[GFN1-xTB (tight binding)] Pb4SSe2Te in P4/mmm, #123, (001) in-plane biaxial strain of -1%: strain energy = 4.974 meV atom⁻¹, mean in-plane stress (negative in compression) = -3.042 GPa